Calculated properties

PET-OMat-S (machine-learned potential) run on AgIrNi2 (R-3m, rhombohedral) finished: lowest zone-center optical phonon frequency (negative if imaginary) = 64.38 cm⁻¹
PET-OMat-S (machine-learned potential) run on CN2TiV2 (P3m1, trigonal) finished: lowest zone-center optical phonon frequency (negative if imaginary) = 189.2 cm⁻¹
PET-OMat-S (machine-learned potential) run on GaTa2 (P6_3/mmc, hexagonal) finished: lowest zone-center optical phonon frequency (negative if imaginary) = -52.82 cm⁻¹
DFT-PBEsol run on Hg5STe4 (R3m, rhombohedral) finished: lowest zone-center optical phonon frequency (negative if imaginary) = 14.90 cm⁻¹
rVV10 run on BrCl3Sn (Pmn2_1, orthorhombic) finished: lowest zone-center optical phonon frequency (negative if imaginary) = 25.56 cm⁻¹
DFT-HSE06 run on Cu2Al2SeS3 (C2), +2% uniaxial strain along [010] finished: lowest zone-center optical phonon frequency (negative if imaginary) = 73.70 cm⁻¹
DFT-r2SCAN run on LiTaIrAl (F-43m), +1.5% biaxial strain in the (001) plane finished: lowest zone-center optical phonon frequency (negative if imaginary) = 162.8 cm⁻¹, mean electronic dielectric constant ε∞ = 18.69, static refractive index n(0) averaged over directions = 4.323
DFT-PBEsol run on AuCs2H6Sc (Cm, monoclinic) finished: lowest zone-center optical phonon frequency (negative if imaginary) = 31.81 cm⁻¹, mean electronic dielectric constant ε∞ = 3.591, static refractive index n(0) averaged over directions = 1.895
rVV10 run on S3Se3Te2Ti4 (P3m1, trigonal) finished: lowest zone-center optical phonon frequency (negative if imaginary) = 13.47 cm⁻¹
DFT-PBEsol run on AuCoO2 (P63/mmc) finished: lowest zone-center optical phonon frequency (negative if imaginary) = 58.99 cm⁻¹
DFT-PBEsol run on 9R-BaO3Ru, [1-100], [11-20] shear strain component = +1.8% finished: lowest zone-center optical phonon frequency (negative if imaginary) = 53.05 cm⁻¹
HISS+SOC run on Cl6PbRb2 (P-3m1, trigonal), using the Cs2PbCl6 cell parameters finished: lowest zone-center optical phonon frequency (negative if imaginary) = -25.40 cm⁻¹
GFN1-xTB (tight binding) run on C2PbSi5 (Amm2, orthorhombic) finished: lowest zone-center optical phonon frequency (negative if imaginary) = 80.42 cm⁻¹
r2SCAN+D4 run on BaBiIO2 (I4mm, tetragonal) finished: lowest zone-center optical phonon frequency (negative if imaginary) = 55.69 cm⁻¹, mean electronic dielectric constant ε∞ = 5.148, static refractive index n(0) averaged over directions = 2.269, ne − no = -0.234
DFT-PBEsol run on La3MgY2 (P4/mmm, tetragonal) finished: lowest zone-center optical phonon frequency (negative if imaginary) = 50.54 cm⁻¹, ρph(300 K) in the ab plane = 67.28 μΩ cm, phonon-limited resistivity along the c axis at 300 K = 127.3 μΩ cm, electron-phonon mass enhancement parameter λ = 0.742, electronic MFP λe (T = 300 K) = 1.942 nm
DFT-r2SCAN run on BaO6Rh2 (P-31m, trigonal) finished: lowest zone-center optical phonon frequency (negative if imaginary) = 88.29 cm⁻¹
Stillinger-Weber (force field) run on Cd3HgS2Se2 (R3m, rhombohedral), [0001], [11-20] shear strain component = +1.12% finished: lowest zone-center optical phonon frequency (negative if imaginary) = 44.09 cm⁻¹
DFT-PBEsol run on Ba2I2MgS2 (I4/mmm, tetragonal) finished: lowest zone-center optical phonon frequency (negative if imaginary) = 52.75 cm⁻¹, mean electronic dielectric constant ε∞ = 4.971, κl,avg (300 K) = 1.550 W/m-K, basal-plane (⊥ c) lattice thermal conductivity at T = 300 K = 2.017 W/m-K, average κL at 300 K (isotopically pure) = 1.574 W/m-K, static refractive index n(0) averaged over directions = 2.230
PET-MAD-S 1.6 (machine-learned potential) run on LiCaZnF6 (P312) finished: lowest zone-center optical phonon frequency (negative if imaginary) = 145.2 cm⁻¹
HISS+SOC run on Be3SeTe3Zn (Pm, monoclinic), under biaxial strain of +2% in the (100) plane finished: lowest zone-center optical phonon frequency (negative if imaginary) = 61.64 cm⁻¹
DFT-PBEsol run on BeZn2STe2 (P63mc) finished: lowest zone-center optical phonon frequency (negative if imaginary) = 29.84 cm⁻¹, κl,avg (300 K) = 9.824 W/m-K, basal-plane (⊥ c) lattice thermal conductivity at T = 300 K = 11.30 W/m-K, c-axis phonon thermal conductivity κph at T = 300 K = 6.865 W/m-K, average κL at 300 K (isotopically pure) = 10.27 W/m-K
DFT-PBEsol run on Si2TiZr (Amm2, orthorhombic) finished: lowest zone-center optical phonon frequency (negative if imaginary) = 176.2 cm⁻¹, electron-phonon mass enhancement parameter λ = 0.147, electronic MFP λe (T = 300 K) = 17.19 nm
DFT-PBEsol run on K2CdTiO4 (I-4) finished: lowest zone-center optical phonon frequency (negative if imaginary) = 76.67 cm⁻¹, mean electronic dielectric constant ε∞ = 3.341, static refractive index n(0) averaged over directions = 1.828, ne − no = -0.025
DFT-PBEsol run on SSc3Se (P2/m, monoclinic), using the In3SeS cell parameters finished: lowest zone-center optical phonon frequency (negative if imaginary) = 76.56 cm⁻¹